First-principles data

* interstitial O in amorphous InGaZnO4 of low density (4.75 g/cm³), mean over sites: DD-PBE0 (remark: a learned potential made the glass; not checked against measurements, and a related check on crystals missed) E_CBM - E(0/2-) 1.72 eV, E(0/2-) - E_VBM 2.42 eV